Compound; Symmetry; Functional; Remark; Highest zone-center phonon [cm⁻¹]
Cd3Hg2Se4Te; R3m; PET-OMAD-S+D3(BJ) (machine-learned potential); without LO-TO splitting; 201